First-principles data

| Crystal | Symmetry | System | Functional | Remark | Work function Φ [eV] |
|---|---|---|---|---|---|
| (100) Ti2Ru surface | #139 | 6.1-Å-thick slab | PBEsol | - | 3.75 |
| (10-10) Hf6GaBi2 surface | #189 | 6.6-Å-thick slab | TASK | - | 3.59 |
| AuAg4Sn | - | (010) film, about 9 Å thick (on the ordered crystal's own axes), with In for the outermost Sn | r2SCAN | - | 4.16 |
| (010) La6PSb5 surface | #12 | 13.5-Å-thick slab | HSE06 | - | 3.76 |
| CaPdNiP2 | I-4m2 | (100) surface, 6.0 Å film | LDA | - | 4.20 |
| (11-20) Ni2In3 surface | #164 | 4.4-Å-thick slab | r2SCAN | doubtful: the k-mesh, or the interpolation on it, may be too coarse | 4.34 |
| (111) L12 Pt3In surface | - | 6.9-Å-thick slab | r2SCAN | - | 5.02 |
| Ta4AuC2As | P-6m2 | (11-20) surface, 8.1 Å film | PBEsol | - | 4.21 |
| (100) Ni5Ga2Si surface | #139 | 7.3-Å-thick slab | HSE06 | doubtful | 4.80 |
| (110) Nb2Co2GaSb surface | #122 | 8.2-Å-thick slab | HLE16 | - | 4.45 |
| (010) TiMo surface | #59 | 4.4-Å-thick slab | BLYP | - | 3.57 |
| (001) Mo3Zn2N surface | #213 | 6.7-Å-thick slab | vdW-DF-C09 | - | 4.05 |
| BaPdSn3 | - | (100) film, ~10 Å thick, outermost Pd replaced by Ni | HSE06 | - | 3.78 |
| (110) CaLaPdAu surface | #216 | 5.1-Å-thick slab | r2SCAN+SOC | - | 2.63 |
| V2Te3 | - | sheet | LDA | - | 4.88 |
| (110) Mg4In2N surface | #141 | 6.2-Å-thick slab | HISS | - | 3.82 |
| (010) Rh5Sn surface | #12 | 5.8-Å-thick slab | MVS | - | 4.85 |
| ZrPdSb | Pnma | (001) surface, 15.8 Å film | r2SCAN | - | 3.72 |
| Co2NiSi3 | - | (11-20) film, thickness ≈ 8 Å, indexed as {110} in the underlying cubic cell, Pd substituted for the outermost Co | PBEsol | - | 4.81 |
| (100) Ca6ZnAl surface | #139 | 10.5-Å-thick slab | WC | - | 1.94 |
| (110) TiTa4Nb5 surface | #123 | 9.3-Å-thick slab | PBEsol | - | 4.73 |
| PtNi2 | - | (001) film, ~11 Å thick, outermost Ni replaced by Fe | PBEsol | - | 5.22 |
| (10-10) delafossite copper(I) gallium oxide surface | #166 | 6.9-Å-thick slab | HSE06 | - | 5.75 |
| (001) ZrTiN surface | #12 | 9.9-Å-thick slab | HSE06 | - | 3.83 |